1. TlCu₂AsBr₆ (#148): r2SCAN+rVV10 shifted to the HSE06 gap ordinary refractive index at 589 nm 2.80, refractive index along the c axis at 589 nm 2.45
2. MgGaAl₄ (#65): DFT (r2SCAN) mean Mg Bader volume 5.9 Å³, mean Ga Bader volume 23.8 Å³, mean Al Bader volume 17.9 Å³
3. Pt₃In₂Sn₂ (#12): DFT (r2SCAN) plasma frequency ω_p 5.26 eV, r.m.s. Fermi speed 8.15 ×10⁵ m/s, electrical resistivity times electron MFP 15.1 ×10⁻¹⁶ Ω m², minimum plasma frequency 4.07 eV, largest principal plasma frequency 6.22 eV, best-axis ρλ 11.3 ×10⁻¹⁶ Ω m²
4. CsNaMoBr₆ (#149): hybrid DFT (HSE06) calculated energy band gap 1.24 eV
5. Fe3Ni20B6 (Fm-3m): DFT (r2SCAN) B_0 242 GPa
6. Cs₅AlH₈ (#82): r2SCAN + spin-orbit coupling r2SCAN band gap with spin-orbit coupling 2.91 eV
7. Ba8RhIn2 (C2/m): DFT (r2SCAN) nearest-neighbour Ba–Rh distance 3.04 Å, nearest-neighbour Ba–In distance 3.60 Å
8. ScPd₅Cu₂ (#55): DFT (r2SCAN) ρλ product along the least favorable axis 27.9 ×10⁻¹⁶ Ω m²